Computed values

We ran PBEsol+SOC on monoclinic Pd3Co2In2 in C2/m, No. 12 and found that its density of states within about 0.2 eV of the Fermi level is 0.880 states/eV per atom, its largest spin moment on one atom is 1.535 μB and its largest orbital moment on one atom, in size is 0.091 μB.
We ran HSE06+D3(BJ) on monoclinic As4Se2S3 in C2/c, No. 15 and found that its calculated band gap is 1.39 eV.
We ran r2SCAN0 on VGaF3 in Pm-3m (+1% biaxial strain in the (001) plane) and found that its calculated band gap is 2.98 eV.
We ran PET-OMAD-S (machine-learned potential) on rhombohedral Lu6MoO12 in R-3, No. 148 and found that its elastic constant C44 is 53.41 GPa, its Poisson's ratio (Hill average) is 0.312, its longitudinal speed of sound in a polycrystal is 4.422 km/s, its transverse speed of sound in a polycrystal is 2.313 km/s and its elastic Debye temperature is 329.0 K.
When Hf4AuGeC2 in P-6m2 is calculated with HSE06, the density of states within about 0.2 eV of the Fermi level is 0.389 states/eV per atom.
When tetragonal Sb2InSn in P4/mmm, No. 123 ((001) in-plane biaxial strain of -3%, no out-of-plane cell relaxation) is calculated with r2SCAN-L (remark: doubtful), the energy relative to the unstrained cell is 27.48 meV/atom.
When tetragonal Pt4NiCd in P4/mmm, No. 123 is calculated with HSEsol, the calculated band gap is 0.00 eV.
When monoclinic Rb3NbCO8 in Cm, No. 8 is calculated with HSE06, the mean distance from the Nb site to its first shell of neighbours is 1.755 Å.
We ran r2SCAN on orthorhombic Pb2GeMgTe4 in Cmmm, No. 65 (at p = 2 GPa) and found that its volume is 30.0 Å³ per atom.
We ran r2SCAN+rVV10 on Mo4Te7Se in Cm (remark: doubtful) and found that its electron effective mass is 0.65 electron masses.
We ran r2SCAN+rVV10 on monoclinic ZrTi2PtSi4 in Pm, No. 6 and found that its density of states within about 0.2 eV of the Fermi level is 0.456 states/eV per atom.
We ran r2SCAN on trigonal TiMoCo in P3m1, No. 156 and found that its magnetic moment is 0.50 μB per atom.